| Compound | System | Functional | Remark | Result |
|---|---|---|---|---|
| transition state for diffusion of H into the Si-terminated MnP-type RhSi(011) surface | axes b < a < c, the most weakly bound atom of an adsorbed layer of 10.1 H atoms/nm² (8 per cell), with the others left on the surface, between its most stable site on the surface and that up to 2.15 Å deep | rev-vdW-DF2 | - | height of H relative to the top atomic plane of the clean surface -0.64 Å; H–Si nearest-neighbour distance 1.66 Å; H–Rh nearest-neighbour distance 1.69 Å; d(H–H) to the nearest other atom of the adlayer 2.79 Å; Bader charge of the hydrogen atom -0.40 e |
| H* on Ru(10-11) | least strongly bound atom of the H adlayer (15.1 nm⁻², 10 per cell), lowest-energy site, other adatoms remaining on the surface | rev-vdW-DF2 | - | height of H relative to the top atomic plane of the clean surface 0.91 Å; H–Ru nearest-neighbour distance 1.89 Å; d(H–H) to the nearest other atom of the adlayer 2.50 Å; Bader charge of the hydrogen atom -0.20 e |
| atomic H on the Si-terminated TaSi2(10-12) surface | the most weakly bound atom of an adsorbed layer of 9.8 H atoms/nm² (10 per cell), with the others left on the surface, most stable site | rev-vdW-DF2 | metastable, as a structure with another adatom moved lies lower | height of H relative to the top atomic plane of the clean surface 0.21 Å; H–Si nearest-neighbour distance 1.69 Å; H–Ta nearest-neighbour distance 1.93 Å; d(H–H) to the nearest other atom of the adlayer 2.39 Å; Bader charge of the hydrogen atom -0.53 e |
| subsurface interstitial H under the Sc-terminated ScSi(010) surface | axes c < a < b, the most weakly bound atom of an adsorbed layer of 10.3 H atoms/nm² (6 per cell), with the others left on the surface, most stable site up to 2.15 Å deep | rev-vdW-DF2 | - | height of H relative to the top atomic plane of the clean surface -1.81 Å; H–Si nearest-neighbour distance 1.86 Å; H–Sc nearest-neighbour distance 1.99 Å; d(H–H) to the nearest other atom of the adlayer 3.42 Å; Bader charge of the hydrogen atom -0.63 e |